Compound & System & Method & Remark & Barrier height from the adsorbed reactant to the transition state [eV] \\
\hline
reaction Ru(Me-amd)* → Ru(CH3NC(CH3)NCH2)* + H* on Ru(10-15) & Me-amd: N,N'-dimethylacetamidinate & rev-vdW-DF2 & this method missed its lab check & 0.59 \\